* P substituting for Co at the coincidence interface of B20 CoSi(001) with N-terminated TiN(111), substituting for Co 0.9 Å from the interface plane, one solute atom per 1.15 nm², matched at 6:15 surface cells, rotated by 0°, TiN strained by 1.5% and -2.4%: r2SCAN (remark: not checked against measurements; an idealized interface, with no sites tried inside the TiN; r2SCAN probably overstates its magnetism; may not be fully relaxed; the host has moments that may be an artifact; the interface was relaxed in a higher electronic state) segregation energy relative to a substitutional site in bulk CoSi (negative = favorable segregation) -3.50 eV
* interfacial Cu replacing Co in the CSL-matched B20 CoSi(001)/TaN(0001) interface with Ta-terminated WC-type TaN, most compressed Co site, solute density 1/1.54 nm⁻², coincidence cell 8:21, twist 0°, ε(TaN) = -0.5%, -1.5%: r2SCAN (remark: not checked against measurements; an idealized interface, with no sites tried inside the TaN; r2SCAN probably overstates its magnetism; the host has moments that may be an artifact; the interface was relaxed in a higher electronic state) segregation energy relative to a substitutional site in bulk CoSi (negative = favorable segregation) 0.08 eV